Formula & Space group & Case & Theory & Remark & Result \\
\hline
TeS2 & P212121 & (001) surface & r²SCAN+D4 & - & surface energy 0.1 J/m2 \\
trigonal H2Si2O3 & P321 & - & G₀W₀@r²SCAN & - & calculated excess of the least direct gap over the band gap by G0W0, before the exciton 0.34 eV \\
rhombohedral AuVHf2 & R-3m & - & r2SCAN & - & density 13.24 g/cm³; energy above competing phases 80 meV/atom; cohesive energy 5.47 eV/atom; states at Fermi level 0.66 per eV per atom \\
monoclinic CoZnCa3O6 & Cc & - & r²SCAN+U & - & shear modulus 48 GPa; Young's modulus 126 GPa \\
monoclinic Ti2BiO5 & C2/m & - & r²SCAN+U+rVV10 & - & volume 13 Å³/atom \\
YReNSeF2 & P-1 & - & r²SCAN+rVV10 & - & volume 16 Å³/atom \\
LiCuMnSe2 & P3m1 & - & r²SCAN, by a search for non-collinear orders & - & net moment with spins free to turn 0.00 μB per formula unit \\
rhombohedral Sn3Au2S4 & R-3m & (10-11) face & r²SCAN+rVV10 & perhaps lowered by a distortion & surface energy 0.3 J/m2 \\